First-principles data

Within mBJ, Mg2O3Zn (space group No. 164) (+2% [0001] uniaxial strain) is found to have a hole mass (harmonic mean over directions) of 1.371 m_e.
Within DFT (r2SCAN), CdHgS4Zn2 (space group No. 156) (under biaxial strain of +3% in the (0001) plane, other dimensions fixed) is found to have a hole mass (harmonic mean over directions) of 0.462 m_e, an energy relative to the unstrained cell of 16.29 meV/atom and a mean in-plane stress, positive in tension of 3.793 GPa.
willemite-II Si3N4 (space group I-43d) (+1.12% shear strain between [001] and [110]) was studied in DFT (LDA) (remark: doubtful), where its hole mass (harmonic mean over directions) equals 1.253 m_e.
HfZrTi2O8 (space group Pm) (-1.5% uniaxial strain along [010]) was studied in WC (remark: doubtful), where its hole mass (harmonic mean over directions) equals 1.128 m_e.
CdCu2Se4Si (space group No. 82) (under biaxial strain of +1.2% in the (001) plane) was studied in RPBE, where its hole mass (harmonic mean over directions) equals 0.260 m_e.
Within DFT (LDA), ordered PbS0.5Se0.5 (space group No. 160) is found to have a hole mass (harmonic mean over directions) of 0.594 m_e.
Ge2O6Ti (space group No. 5) was studied in DFT (r2SCAN) (remark: doubtful), where its hole mass (harmonic mean over directions) equals 3.951 m_e.
Mg2ZnCdO4 (space group P-4m2) (+1% uniaxial strain along [110]) was studied in RPBE (remark: doubtful), where its hole mass (harmonic mean over directions) equals 0.734 m_e.